crystal	system	functional	remark	E$_{seg}$ relative to a substitutional site in bulk Au (negative if bound) [eV]
S solute atom at the [001] symmetric tilt Σ5 (310) grain boundary in face-centred cubic Au	solute swapped for an Au atom 0.7 Å from the plane of the boundary, one per 0.54 nm² of boundary area	r²SCAN	this method missed its lab check	-0.59